Computed values

Task: estimate the Boltzmann equation in r2SCAN+rVV10 result for HgCdTe2 (space group R3m).
Answer: wave-like tunneling fraction of the lattice thermal conductivity at 300 K from the Boltzmann transport equation with r2SCAN 6.77 %, r2SCAN Boltzmann-transport lattice thermal conductivity anisotropy (highest/lowest direction) at 300 K 1.29, smallest eigenvalue of the κL tensor at 300 K (r2SCAN-BTE) 0.91 W/(m·K), average frequency-normalised phonon linewidth at 300 K (Boltzmann transport, r2SCAN) 5.70 % and average lattice thermal conductivity at 300 K (r2SCAN+rVV10) 1.09 W/(m·K)

Task: estimate the Boltzmann equation in r2SCAN result for MgAg2GeS4 (space group I-4).
Answer: wave-like tunneling fraction of the lattice thermal conductivity at 300 K from the Boltzmann transport equation with r2SCAN 22.36 %, r2SCAN Boltzmann-transport lattice thermal conductivity anisotropy (highest/lowest direction) at 300 K 1.18, smallest eigenvalue of the κL tensor at 300 K (r2SCAN-BTE) 0.59 W/(m·K), average frequency-normalised phonon linewidth at 300 K (Boltzmann transport, r2SCAN) 5.13 % and κl,avg (300 K, phonon BTE, r2SCAN) 0.67 W/(m·K)